DFT results

- elemental bismuth-II, (111) face: r2SCAN+rVV10 surface energy 0.4 J/m² [measured: Bi (phase not stated): mean surface energy = 0.55 J/m² (523 K, approximate value)]